First-principles data

With r²SCAN, we obtain for Li2AcInSe4 (lithium actinium indium selenide) (P3121) a hydrogenic donor binding energy of 61.7 meV, a donor Bohr radius of 7.8 angstrom and a static dielectric constant for point-charge screening of 16.2.
With r²SCAN, we obtain for intermetallic Pd2PtCu4 (P-1) a bulk modulus of 183 GPa.
With r²SCAN, we obtain for KTi5TaSi10As2 (Imm2) a formation energy of -0.56 eV per atom.
With r²SCAN, we obtain for intermetallic Li2CuGa4 (103) (P4/mmm) a surface energy σ of 0.69 J/m².
Calculations on V2TeO7 (P212121) with r²SCAN yield a bulk modulus of 15 GPa.
Calculations on BaTi28Tc26Pd4 (P4/mmm) with r²SCAN yield a mass density of 8.02 g/cm3, an energy relative to competing phases of 40 meV per atom, a cohesive energy Ec of 5.83 eV per atom and a total density of states (TDOS) at EF of 0.76 per eV per atom.
Calculations on calcium pyroniobate (Fd-3m) with r²SCAN yield an elastic shear modulus of 101 GPa and a Young modulus of 248 GPa.
Calculations on coesite (silicon dioxide) with r²SCAN yield a hydrogenic donor binding energy of 328.14 meV, a donor Bohr radius of 4.5 angstrom and a static dielectric constant for point-charge screening of 5.1.